r²SCAN+rVV10//rev-vdW-DF2 run on CH3C(O)2CHC(CH2)O(ads) on Mo(111) (remark: the same calculation in rev-vdW-DF2 missed its lab check) finished: formation energy taking CH4(g), H2O(g) and H2(g) as reference states = 2.24 eV
r²SCAN+rVV10//rev-vdW-DF2 run on Al(N(CH3)3) adsorbed on Al-terminated Al3Ti(110) (remark: the same calculation in rev-vdW-DF2 missed its lab check) finished: formation energy w.r.t. Al(s) + CH4(g) + NH3(g) + H2(g) = 1.93 eV
rev-vdW-DF2 run on CH3N(CH2)CH2 adsorbed on Al/Rh-terminated RhAl(110) (remark: this method missed its lab check) finished: formation energy taking CH4(g), NH3(g) and H2(g) as reference states = 2.52 eV
optB88-vdW//rev-vdW-DF2 run on CCHCHC(ads) on Ir(211) (remark: the same calculation in rev-vdW-DF2 missed its lab check) finished: formation energy with CH4(g) and H2(g) as reference states = 3.92 eV
optB88-vdW//rev-vdW-DF2 run on atomic Si adsorbed on Ni/Si-terminated NiSi(111) (remark: the same calculation in rev-vdW-DF2 missed its lab check) finished: formation energy with SiH4(g) and H2(g) as reference states = -0.52 eV
r2SCAN run on O interstitial in amorphous Ga2O3, at a site where it rests at charge 0 as a peroxide ion, with O bonded to Ga at 1.97 Å, Ga at 2.01 Å, and O bonded to Ga at 1.88 Å, Ga at 2.12 Å, Fermi level at the conduction band minimum, against ½O2 (remark: a learned potential made the glass; not checked against measurements, and a related check on crystals missed; one site in one model) finished: formation energy of the defect in the 0 charge state = 0.86 eV, formation energy of the defect in the -2 charge state = -2.29 eV
HSE06 run on H_i close to the Si(001)–HfO2 boundary, 6.9 Å into the amorphous HfO2 from interface 2, the lower (001) face of Si against HfO2, bonded to 1 O at charge +1, bonded to 2 Hf at charge -1, Fermi level at the VBM of Si, against H2 molecules (remark: one site in one model; not checked against measurements) finished: formation energy, charge state +1 = -0.54 eV, formation energy, charge state -1 = 1.96 eV
optB88-vdW//rev-vdW-DF2 run on CH2C(CH)NC(CH3)NC(CH2)CH2 on Ni-terminated delta-Ni2Si(100) (axes b < a < c) (remark: the same calculation in rev-vdW-DF2 missed its lab check) finished: formation energy taking CH4(g), NH3(g) and H2(g) as reference states = 8.26 eV
optB88-vdW//rev-vdW-DF2 run on CH3CH2CHC on Si-terminated CoSi2(111) (remark: the same calculation in rev-vdW-DF2 missed its lab check) finished: formation energy with CH4(g) and H2(g) as reference states = 3.69 eV
HSE06 run on substitutional F at the O site in a-InGaZnO with In:Ga:Zn = 10:1:1, at an O site originally bonded to In at 2.15 Å, In at 2.15 Å, In at 2.21 Å, In at 2.21 Å, Fermi level at the conduction band minimum, against ½F2 and ½O2 (remark: a learned potential made the glass; not checked against measurements; one site in one model) finished: formation energy of the defect in the +1 charge state = -0.82 eV, formation energy of the defect in the -1 charge state = 3.01 eV
optB88-vdW//rev-vdW-DF2 run on AlH3Br on Al-terminated Al3Ta(110) (remark: the same calculation in rev-vdW-DF2 missed its lab check) finished: formation energy E_f with respect to solid aluminum and gaseous HBr and H2 = -2.57 eV
HSE06 (relaxed in HSE06) run on interstitial Cl in amorphous InGaZnO4 (cooled at 270 K/ps), at a site where it rests at charge -1 as a chloride ion, with Cl bonded to Zn at 2.36 Å, In at 2.70 Å, Fermi level at the conduction band minimum, against ½Cl2 (remark: a learned potential made the glass; not checked against measurements; one site in one model; includes a lasting rearrangement of the glass) finished: formation energy of the defect in the -1 charge state = -0.78 eV
HISS run on interstitial chlorine in amorphous indium gallium oxide (In:Ga = 2:1), at a site where it rests at charge -1 as a chloride ion, with Cl bonded to In at 2.47 Å, Ga at 2.70 Å, In at 2.83 Å, Fermi level at the conduction band minimum, against ½Cl2 (remark: a learned potential made the glass; not checked against measurements; one site in one model; includes a lasting rearrangement of the glass) finished: formation energy of the defect in the -1 charge state = -1.16 eV
rev-vdW-DF2 run on SiH3 on the Si-terminated (021) facet of TiSi2 in the C49 structure (axis convention a < c < b) (remark: this method missed its lab check) finished: formation energy with SiH4(g) and H2(g) as reference states = -0.96 eV
RPBE//rev-vdW-DF2 run on Mo(NH2)(HI)I2 adsorbed on the Mo/N-terminated (001) surface of β-Mo2N (remark: the same calculation in rev-vdW-DF2 missed its lab check; close to its periodic image, so may depend on the cell's size; some starts fell apart, so it may be short-lived) finished: formation energy w.r.t. Mo(s) + HI(g) + NH3(g) + H2(g) = -2.48 eV
HISS run on O vacancy near the nitrided SiO2/4H-SiC interface (polar faces), 3.9 Å into the amorphous SiO2 from interface 1, the Si face, (0001), of 4H-SiC against nitrided SiO2, at a site bonded to 2 Si, Fermi level at the VBM of 4H-SiC, against O2 molecules (remark: one site in one model; not converged with the cell's size; not checked against measurements) finished: formation energy, charge state +2 = 4.90 eV
r²SCAN+rVV10//rev-vdW-DF2 run on atomic nitrogen adsorbed on rhodium (111) with NH preadsorbed at 6.0 per nm², 1.01 nm² cell (remark: the same calculation in rev-vdW-DF2 missed its lab check on clean surfaces; the layer rearranges into a higher form than its reference, and a lower one may exist; the slab's lower magnetic state isn't used) finished: formation energy with NH3(g) and H2(g) as reference states = 0.96 eV, E_ads − E_ads(clean surface), positive if weaker = 0.62 eV
DD-PBE0 run on fluorine interstitial (F_i) in a-In-Ga-Zn-O with In:Ga:Zn = 2:2:1, at a site where it rests at charge -1 as a fluoride ion, with F bonded to In at 2.20 Å, In at 2.28 Å, Zn at 2.29 Å, Fermi level at the conduction band minimum, against ½F2 (remark: a learned potential made the glass; not checked against measurements; one site in one model) finished: formation energy of the defect in the -1 charge state = -3.36 eV
rev-vdW-DF2 run on CH3C(CH2)CHC(CH2)CH2 adsorbed on Ru(10-15) (remark: this method missed its lab check) finished: formation energy with CH4(g) and H2(g) as reference states = 3.74 eV
HSE06 run on an O vacancy in amorphous In-Ga-Zn oxide (In:Ga:Zn = 1:2:1), mean over 5 sites with 1 In + 1 Ga + 1 Zn around the O site, Fermi level at the conduction band minimum, against ½O2 (remark: a learned potential made the glass; not checked against measurements) finished: formation energy of the defect in the 0 charge state = 3.58 eV
optB88-vdW//rev-vdW-DF2 run on W(CH2)(ads) on W(110) (remark: the same calculation in rev-vdW-DF2 missed its lab check) finished: formation energy E_f with respect to solid tungsten and gaseous CH4 and H2 = 1.76 eV
optB88-vdW//rev-vdW-DF2 run on surface-bound CH2N on (210)-oriented TiSi (silicon termination, axial lengths b < c < a) (remark: the same calculation in rev-vdW-DF2 missed its lab check) finished: formation energy taking CH4(g), NH3(g) and H2(g) as reference states = 0.57 eV
r²SCAN+rVV10//rev-vdW-DF2 run on Co(iPr-amd) adsorbed on Co(0001), iPr-amd: N,N'-diisopropylacetamidinate (remark: the same calculation in rev-vdW-DF2 missed its lab check) finished: formation energy w.r.t. Co(s) + CH4(g) + NH3(g) + H2(g) = 6.85 eV
HSE06 (relaxed in HSE06) run on substitutional F at the O site in a-InGaZnO with In:Ga:Zn = 2:1:3, at an O site originally bonded to In at 2.15 Å, In at 2.18 Å, In at 2.22 Å, In at 2.28 Å, Fermi level at the conduction band minimum, against ½F2 and ½O2 (remark: a learned potential made the glass; not checked against measurements; one site in one model; includes a lasting rearrangement of the glass) finished: formation energy of the defect in the -1 charge state = 0.97 eV
DD-PBE0 run on interstitial chlorine in amorphous indium zinc oxide (In:Zn = 1:3), at a site where it rests at charge -1 as a chloride ion, with Cl bonded to Zn at 2.51 Å, Zn at 2.53 Å, In at 2.71 Å, Zn at 2.75 Å, Fermi level at the conduction band minimum, against ½Cl2 (remark: a learned potential made the glass; not checked against measurements; one site in one model) finished: formation energy of the defect in the -1 charge state = -0.68 eV
HSE06 run on vacant N site near the junction of Si4O5N2 with the (001) surface of Si, 1.9 Å into the amorphous Si4O5N2 from interface 2, at a site bonded to 3 Si, Fermi level at the VBM of Si, against N2 molecules (remark: one site in one model; a lower state of another sort isn't counted; not checked against measurements) finished: formation energy, charge state 0 = 4.71 eV
HSE06 run on one added water molecule (whole or as two hydroxyls) in amorphous In-Zn oxide (In:Zn = 1:2), at a site beside a void where it rests at charge 0 as two hydroxyls, with O bonded to Zn at 1.99 Å, Zn at 2.14 Å, In at 2.27 Å, and O bonded to Zn at 2.09 Å, In at 2.17 Å, Fermi level at the conduction band minimum, against water vapour (remark: a learned potential made the glass; not checked against measurements, and a related check on crystals missed; without dispersion; one site in one model) finished: formation energy of the defect in the 0 charge state = -1.37 eV
DD-PBE0 run on interstitial oxygen in amorphous gallium zinc oxide (Ga:Zn = 5:1), at a site where it rests at charge 0 as a peroxide ion, with O bonded to Ga at 1.90 Å, Ga at 2.23 Å, Zn at 2.36 Å, and O bonded to Ga at 1.96 Å, Ga at 2.08 Å, Fermi level at the conduction band minimum, against ½O2 (remark: a learned potential made the glass; not checked against measurements, and a related check on crystals missed; one site in one model) finished: formation energy of the defect in the 0 charge state = 1.22 eV, formation energy of the defect in the -2 charge state = -3.53 eV
HISS run on substitutional F on the O site in amorphous In-Ga-O (In:Ga = 3:1), at an O site originally bonded to In at 2.06 Å, In at 2.07 Å, In at 2.10 Å, Fermi level at the conduction band minimum, against ½F2 and ½O2 (remark: a learned potential made the glass; not checked against measurements; one site in one model) finished: formation energy of the defect in the +1 charge state = -1.13 eV, formation energy of the defect in the -1 charge state = 0.48 eV
HSE06 (relaxed in HSE06) run on substitutional F at the O site in a-InGaZnO with In:Ga:Zn = 5:1:3, at an O site originally bonded to Zn at 2.06 Å, In at 2.09 Å, In at 2.12 Å, In at 2.46 Å, Fermi level at the conduction band minimum, against ½F2 and ½O2 (remark: a learned potential made the glass; not checked against measurements; one site in one model) finished: formation energy of the defect in the +1 charge state = -1.40 eV, formation energy of the defect in the -1 charge state = 0.29 eV
r2SCAN run on substitutional Cl on the O site in amorphous In-Ga-O (In:Ga = 1:1), at an O site originally bonded to Ga at 1.83 Å, In at 2.11 Å, In at 2.16 Å, Fermi level at the conduction band minimum, against ½Cl2 and ½O2 (remark: a learned potential made the glass; not checked against measurements; one site in one model) finished: formation energy of the defect in the +1 charge state = 1.72 eV
RPBE//rev-vdW-DF2 run on CH3NC(CH2)N on Si-terminated NiSi2(111) (remark: the same calculation in rev-vdW-DF2 missed its lab check) finished: formation energy taking CH4(g), NH3(g) and H2(g) as reference states = 4.89 eV